Simulation summary

Calculations on Ba3FeSn2O9 in P-3m1, trigonal with r²SCAN yield a length of lattice vector a of 5.755 Å and a cell parameter along the c axis of 7.062 Å.
Calculations on substitutional Zn on the Ga site (Zn_Ga) in W3Ga in Pm-3n, cubic (site fraction 1/8) with r²SCAN yield a length of lattice vector a of 4.971 Å, an average of the 12 shortest interatomic distances from the doping site of 2.772 Å and a relative variation of the volume per atom of -0.098 %.